BaY2Sc2Ru2Sn (Cmcm) was studied in r²SCAN+rVV10, where its γ (most stable face and termination) equals 0.39 J/m² and its work function ϕ of the energetically favoured termination of the easiest-to-form crystal face equals 2.09 eV.